First-principles data

When Co2Ti3Al3 (P4/mmm) is calculated with PET-OMat-S (machine-learned potential), the shear modulus (Hill average) is 65.27 GPa, the Young's modulus (Hill average) is 166.9 GPa, the Poisson's ratio (Hill average) is 0.279, the longitudinal speed of sound in a polycrystal is 6.554 km/s, the transverse speed of sound in a polycrystal is 3.630 km/s and the elastic Debye temperature is 495.5 K.
We ran DFT (r2SCAN) on CoAgAl<sub>5</sub> (R3m, #160) (at the lattice parameters of CoCuAl<sub>5</sub>) and found that its density of states within about 0.2 eV of the Fermi level is 0.364 states/eV per atom, its spin polarisation near the Fermi level is -21.24 % and its largest spin moment on one atom is 0.953 μB.